formula & space group & system & functional & remark & conduction-band effective mass [m₀] & measured \\
\hline
Sr2Li2CTe & Pmn2_1 & - & PBEsol & - & 0.20 & - \\
Bi2S3 & - & sheet, +6% uniaxial strain along a shortest lattice vector & PBEsol & - & 0.14 & - \\
Ta2O5 & Cmmm & (010) plane strained biaxially by -1.2% & PBEsol & doubtful & 0.39 & - \\
Sn2Hf2S7Te & Cm & - & r²SCAN & doubtful: the gap is so narrow that the bands may be inverted & 0.27 & - \\
ordered Sc0.75Ga0.25N & R-3m & uniaxial strain ε = +2.25% along [11-20] & PBEsol & doubtful: the gap is so narrow that the bands may be inverted & 0.39 & - \\
V2O5 & - & 2D sheet, uniaxial Δa/a0 = +2.4%, with a the shortest lattice vector & PBE & - & 2.15 & - \\
Al2GaInO6 & R3 & -3.6% (10-10) biaxial strain, out-of-plane dimension fixed & LDA & - & 0.36 & - \\
Sn2PbBaO6 & P4/mmm & - & PBEsol+D3(BJ) & - & 0.23 & - \\
Cu2InAlO4 & P2/m & - & PBEsol+U & - & 0.47 & - \\
GaMg6LiO8 & P4/mmm & uniaxial strain ε = +2% along [110] & MS2 & - & 0.42 & - \\
Pb6S3SeTe2 & C2/m & - & LDA & doubtful: the gap is so narrow that the bands may be inverted & 0.10 & - \\
Mg3P2 & Ia-3 & - & r²SCAN & - & 0.33 & - \\
AuH4BiO4 & P2/m & - & PBE+D3(BJ) & - & 0.94 & - \\
Al2Ga3InN6 & Pm & - & LAK & - & 0.23 & - \\
ZB GaAs & - & (001) plane strained biaxially by -2% & PBE & doubtful: the gap is so narrow that the bands may be inverted & 0.02 & unstrained GaAs (F-43m): electron mass 0.067 m_e (bulk) \\
rhombohedral TiBaO3 & - & uniaxial strain ε = +3% along [0001] & revPBE & - & 1.26 & TiBaO3 (P4mm): electron mass 6.5 m_e (n-type) \\
Al2MnO4 spinel & - & - & r²SCAN & - & 0.38 & - \\
ZrPtS4 & P2/m & -0.75% biaxial strain in the (100) plane & r²SCAN & - & 0.44 & - \\
InGa2N3 & Imm2 & - & PBE & - & 0.07 & - \\
MoSe2 & - & sheet & PBEsol & doubtful & 0.54 & - \\
theta-Al2O3 & - & applied [010]–[100] shear of +3% & PBEsol & - & 0.38 & - \\
SnTiBa2O6 & P4/mmm & - & LAK & doubtful & 0.74 & - \\
ordered Hf0.75Zr0.25Se2 & - & 2D sheet, uniaxial Δa/a0 = +3%, with a the shortest lattice vector & PBE & - & 0.35 & - \\
Cu3NaO2 & R-3m & - & PBE & - & 2.28 & - \\